Calculated properties

With r²SCAN, we obtain for Ag4SbAsS6 in Cm a density ρ of 4.90 g/cm^3 and a cohesion energy of 3.03 eV atom⁻¹.